Simulation summary

Crystal	Space group	System	Method	Remark	Result
Mn5Ni	P-62m	-	MACE-MPA-0 (machine-learned potential)	without LO-TO splitting	highest zone-center phonon frequency 223 cm-1
monoclinic GaScN$_2$	Cm, monoclinic	-2% uniaxial strain along [010]	DFT-LDA	-	theoretical band gap 2.03 eV
Al3P2Sb	P-4m2	-	r2SCAN+D4	-	volume 23.0 Å³/atom
rhombohedral RhNaTe$_2$	R$\bar{3}$m, rhombohedral	-	TM	-	volume 24.6 Å³/atom
hexagonal WSSe	P$\bar{6}$m2, hexagonal	-	GFN1-xTB (tight binding)	doubtful: it relaxed to a cell whose proportions differ from the given one's by over 8%	volume 17.9 Å³/atom
Mn3Co	Pm-3m	-	r2SCAN meta-GGA	doubtful	volume 10.3 Å³/atom
pyrochlore V$_2$Lu$_2$O$_7$	-	-	r2SCAN meta-GGA	without LO-TO splitting	highest zone-center phonon frequency 730 cm-1
Ag3PS4	Pmn21	-	DFT (PBEsol)	doubtful	mean electronic relative permittivity 7.868; long-wavelength refractive index (mean over directions) 2.805